Calculations on a defect pair of F in an interstitial position and a single vacancy in diamond-cubic germanium (at the measured lattice, charge 0, spin 1/2, about Cs symmetry, nucleus: Ge with 3 Ge at 2.46 to 2.57 Å and 1 F at 2.82 Å, 3.75 Å from the atom with the most spin, mean of 2 alike) with PBEsol on HSE06 geometries (remark: sensitive to the k-mesh) yield a net spin within the atom's Voronoi cell of 0.018 electrons.